Calculated properties

Within DFT (PBEsol), InGa2As3 (space group P3m1) (+0.8% biaxial strain in the (10-10) plane) is found to have an energy relative to the unstrained cell of 1.058 meV/atom and a mean in-plane stress, positive in tension of 0.967 GPa.
Within DFT (PBEsol), TlBiSe2 (space group R-3m, no. 166) (-2.4% equibiaxial strain in (0001)) is found to have an energy relative to the unstrained cell of 6.962 meV/atom and a mean in-plane stress, positive in tension of -1.618 GPa.
Within SevenNet-l3i5 (machine-learned potential), Pd2Au3Ag (space group C2/m) (-0.5% biaxial strain in the (001) plane) is found to have an energy relative to the unstrained cell of 0.457 meV/atom and a mean in-plane stress, positive in tension of -0.856 GPa.
WO3 (space group Pm-3m, no. 221) (+2% equibiaxial strain in (001)) was studied in PET-OMAD-S (machine-learned potential), where its energy relative to the unstrained cell equals 20.89 meV/atom and its mean in-plane stress, positive in tension equals 11.52 GPa.
anatase TiO2 (-1.6% equibiaxial strain in (100)) was studied in CHGNet 0.3.0 (machine-learned potential), where its energy relative to the unstrained cell equals 3.925 meV/atom and its mean in-plane stress, positive in tension equals -3.589 GPa.
ZrTaSi4 (space group F222) (+3% uniaxial strain along [001]) was studied in PET-MAD-S 1.6 (machine-learned potential), where its energy relative to the unstrained cell equals 11.17 meV/atom and its uniaxial stress, positive in tension equals 7.630 GPa.
Within MACE-MPA-0 (machine-learned potential), Ti2W2Cu (space group Cm, no. 8) (ε = +2% along [010], all other strain components zero) is found to have an energy relative to the unstrained cell of 4.081 meV/atom and a uniaxial stress, positive in tension of 4.187 GPa.
Within MACE-MPA-0 (machine-learned potential), Fe2Co2PdNi3 (space group Pmm2, no. 25) ((001) plane strained biaxially by +3%, remaining dimensions unchanged) is found to have an energy relative to the unstrained cell of 24.78 meV/atom and a mean in-plane stress, positive in tension of 10.29 GPa.
SnSi2CGe2 (space group Cm, no. 8) (+2.4% equibiaxial strain in (001)) was studied in DFT (PBE), where its energy relative to the unstrained cell equals 10.08 meV/atom and its mean in-plane stress, positive in tension equals 3.491 GPa.
BaSrHfZrO6 (space group Pmmm, no. 47) (ε = +1% along [001], all other strain components zero) was studied in DFT (r2SCAN), where its energy relative to the unstrained cell equals 1.336 meV/atom and its uniaxial stress, positive in tension equals 2.940 GPa.
Within CHGNet 0.3.0 (machine-learned potential), PdNi (space group R-3m) (-0.75% biaxial strain in the (0001) plane) is found to have an energy relative to the unstrained cell of 1.444 meV/atom and a mean in-plane stress, positive in tension of -2.271 GPa.
Within PET-OMAD-S (machine-learned potential), wurtzite Si0.5Ge0.5 (space group P6_3mc, no. 186) (under uniaxial strain of -1.5% in the [11-20] direction) is found to have an energy relative to the unstrained cell of 1.981 meV/atom and a uniaxial stress, positive in tension of -1.995 GPa.
BaSrTiSnO6 (space group F-43m, no. 216) (-4.5% equibiaxial strain in (001)) was studied in PET-MAD-S 1.6 (machine-learned potential), where its energy relative to the unstrained cell equals 66.51 meV/atom and its mean in-plane stress, positive in tension equals -19.91 GPa.
Within PBE+rVV10L, Zr3N (space group R-3c, no. 167) (-2.25% equibiaxial strain in (0001)) (remark: doubtful: it includes the strain energy of another functional's geometry) is found to have an energy relative to the unstrained cell of 24.30 meV/atom.
Within PET-MAD-S 1.6 (machine-learned potential), Hf2N (space group P4_2/mnm, no. 136) (+2.25% equibiaxial strain in (001)) is found to have an energy relative to the unstrained cell of 18.29 meV/atom and a mean in-plane stress, positive in tension of 8.211 GPa.
TaVO5 (space group P2/m, no. 10) (+2% equibiaxial strain in (001)) was studied in PET-MAD-S 1.6 (machine-learned potential) (remark: doubtful: it relaxed to a cell whose proportions differ from the given one's by over 8%), where its energy relative to the unstrained cell equals 2.327 meV/atom and its mean in-plane stress, positive in tension equals 1.161 GPa.
ordered Mo0.875W0.125 (space group Im-3m, no. 229) (under uniaxial strain of -1% in the [001] direction) was studied in DFT (PBEsol), where its energy relative to the unstrained cell equals 2.180 meV/atom and its uniaxial stress, positive in tension equals -4.342 GPa.
L12-ordered Fe3Pt (under uniaxial strain of +2% in the [001] direction) was studied in MEAM (force field), where its energy relative to the unstrained cell equals 1.335 meV/atom and its uniaxial stress, positive in tension equals 1.784 GPa.
YScAlN3 (space group Imm2) (+2.4% uniaxial strain along [001]) was studied in PET-OMat-S (machine-learned potential), where its energy relative to the unstrained cell equals 6.996 meV/atom and its uniaxial stress, positive in tension equals 7.745 GPa.
K2As2SnS6 (space group P-3, no. 147) (under uniaxial strain of -1.5% in the [11-20] direction) was studied in DFT (PBE), where its energy relative to the unstrained cell equals 1.007 meV/atom and its uniaxial stress, positive in tension equals -0.785 GPa.
Within DFT (PBEsol), In3GaPAs3 (space group R3m, no. 160) (under uniaxial strain of +3% in the [11-20] direction) is found to have an energy relative to the unstrained cell of 4.867 meV/atom and a uniaxial stress, positive in tension of 2.094 GPa.
GaAlNP (space group P3m1, no. 156) (-3% equibiaxial strain in (0001)) was studied in DFT (PBE), where its energy relative to the unstrained cell equals 19.14 meV/atom and its mean in-plane stress, positive in tension equals -6.816 GPa.
Within DFT (PBEsol), W6MoN7 (space group P-6m2, no. 187) ((11-20) plane strained biaxially by +3%, remaining dimensions unchanged) (remark: doubtful) is found to have an energy relative to the unstrained cell of 50.23 meV/atom.
Sr2SbVO6 (space group Pm, no. 6) (under uniaxial strain of +1% in the [100] direction) was studied in SevenNet-l3i5 (machine-learned potential), where its energy relative to the unstrained cell equals 0.493 meV/atom and its uniaxial stress, positive in tension equals 0.967 GPa.
Within GFN1-xTB (tight binding), InAl2P2As (space group P3m1, no. 156) (strained +1.12% in shear between [1-100] and [11-20]) is found to have an energy relative to the unstrained cell of 0.232 meV/atom and a shear stress of 0.310 GPa.
Within PET-OMat-S+D3(BJ) (machine-learned potential), Hf3ZrS7Se (space group Cm, no. 8) (under uniaxial strain of +1.2% in the [010] direction) is found to have an energy relative to the unstrained cell of 1.241 meV/atom and a uniaxial stress, positive in tension of 1.480 GPa.
Within Vashishta (force field), coesite (SiO2) (space group C2/c, no. 15) ((001) plane strained biaxially by -4.5%, remaining dimensions unchanged) is found to have an energy relative to the unstrained cell of 17.27 meV/atom and a mean in-plane stress, positive in tension of -5.649 GPa.
CaZrTa2O8 (space group C2, no. 5) (-1% equibiaxial strain in (100)) was studied in MACE-MPA-0 (machine-learned potential), where its energy relative to the unstrained cell equals 2.428 meV/atom and its mean in-plane stress, positive in tension equals -3.266 GPa.
Within PET-MAD-S 1.6 (machine-learned potential), ordered Zr0.5Hf0.5O2 (space group P-4m2, no. 115) ((001) plane strained biaxially by +2%, remaining dimensions unchanged) is found to have an energy relative to the unstrained cell of 16.47 meV/atom and a mean in-plane stress, positive in tension of 11.30 GPa.
Ga2AlAsSb2 (space group P3m1) (+0.5% biaxial strain in the (0001) plane) was studied in WC, where its energy relative to the unstrained cell equals 0.507 meV/atom and its mean in-plane stress, positive in tension equals 0.605 GPa.
Within DFT-LDA, ordered Sn0.5Si0.5O2 (space group C2, no. 5) (ε = +1.6% along [010], all other strain components zero) is found to have an energy relative to the unstrained cell of 0.559 meV/atom and a uniaxial stress, positive in tension of 0.706 GPa.
Within PET-MAD-S 1.6 (machine-learned potential), zinc-blende FeN (space group F-43m) (-1.2% biaxial strain in the (001) plane) is found to have an energy relative to the unstrained cell of 2.216 meV/atom and a mean in-plane stress, positive in tension of -3.394 GPa.